Calculations on Ca8Y2Ni16GeSi3 [P21/c] with r²SCAN yield a G of 47 GPa and a Young's modulus E of 123 GPa.